Simulation summary

Q: What does DFT-r2SCAN give for He bound to the Zr vacancy in zirconium disilicide (ZrSi2) (Cmcm) (helium with 10 Si in its first coordination shell)?
A: The d_min(He-Si) is 2.59 angstrom and the He offset from the closest perfect-lattice Zr position (a vacancy) is 0.07 angstrom.